Simulation summary

At the r²SCAN level, cleavage along a (111) plane doped with Mg at Cu sites in copper (space group Fm-3m) (4.52 Mg per nm² or 1 per 4 primitive cells of the plane, neutral cell, cut between atomic planes 2.06 Å apart, with Mg on the relaxed surface after cleaving) shows a work function (of the face with Mg) of 4.0 eV. At the r2SCAN with HSE06 band edges + a polaron self-interaction correction level, In_Hf in hafnon (hafnium(IV) silicate) (remark: the host's gap may be too narrow; the carriers probably lie mostly on the host's atoms; this method missed its lab check) shows a transition level above valence band (0/-1) of 0.95 eV and a transition level below conduction band (0/-1) of 6.29 eV. At the PBE0-D3(BJ)/SMD//B3LYP-D4 level, the aqueous oxidation of the Si-B bond of SiH2(OH)-BH3⁻ (a cluster model of boron-doped silicon) by HO2⁻ (3 further explicit waters, etchant at 1 mol/L, one-step oxidation) (remark: this method missed its lab check; continuum solvation is poor at so high a charge) shows a Gibbs energy of the reactant complex relative to the separated reactants (25 °C) of 14.5 kJ/mol, a Gibbs energy of the transition state relative to the separated reactants (Si-O forms, B-O forms, Si-B breaks, O-O breaks and H transfer, 25 °C) of 80.4 kJ/mol and a Gibbs energy of the product complex relative to the separated reactants (25 °C) of -453.6 kJ/mol. At the r2SCAN+rVV10 level, non-polar orthorhombic (Pbcn) HfO2 with Ce on 6.25% of the cation sites (clamped to the polar phase's (111) plane at +1% biaxial strain, in its own lowest orientation, one quasi-random Hf30Ce2O64 cell) shows a volume per cation site of 35.76 Å³ and a mean in-plane stress (positive if tensile) of 1.1 GPa.